Simulation summary

1. Ag4TeS7 (space group P1): OFR2 (remark: doubtful: it includes the strain energy of another functional's geometry) energy relative to the composition-weighted average of AgS2 and AgTe2 in their Cc forms -22.88 meV/atom